formula & case & functional & shortest Ar–Mo interatomic distance involving the solute [Å] & q_Bader of the Ar solute [e] & atomic volume of the Ar solute (Voronoi) [Å3] \\
\hline
bcc Mo symmetric tilt Σ9 (221)/[1-10] GB with Ar solute & optimal segregation site, A = 0.89 nm² per solute atom & r²SCAN & 2.82 & -0.19 & 20.8 \\